Formula, Symmetry, System, Method, min. optical phonon freq. at Γ (imag. as negative) [cm-1]
TiSiO4, Cmmm, -, optB88-vdW, 109.2
HfTiW2Si4, Pm, -, PET-OMat-S (machine-learned potential), 116.3
HfTiO4, I-4m2, "(001) biaxial strain, ε = -0.8%", MACE-MPA-0 (machine-learned potential), -117.9
Mg3PdCu8, P-4m2, -, MACE-MPA-0 (machine-learned potential), 63.01
CaGaSiH, P3m1, -, LDA, 168.2
Zn5Se2Te3, R3m, -, Stillinger-Weber (force field), 39.55
LiAuB2C2, P-3m1, -, SevenNet-l3i5 (machine-learned potential), 22.72
ZrO2, Pca21, +1% biaxial strain in the (001) plane, rigid-ion Morse (force field), 184.5
BSb, -, 2D sheet, PBE, 89.75
B2 ScRu, -, "-3.6% [001] uniaxial strain, lateral dimensions fixed", MACE-MPA-0 (machine-learned potential), 164.3
GeSi3, P3m1, pressure: 1 GPa, SevenNet-l3i5 (machine-learned potential), 106.8
LiAg2Cl6, P321, -, SevenNet-0 (machine-learned potential), -45.68
CaZn3O4, Amm2, -, WC, 45.06
Li2BaGa2, I4/mmm, -, PET-OMAD-S (machine-learned potential), 69.90
Sr2MnCoO6, P4/mmm, -, MACE-MPA-0 (machine-learned potential), -141.8
SC16 GaAs, Pa-3, pressure: 2 GPa, PET-OMat-S (machine-learned potential), 61.61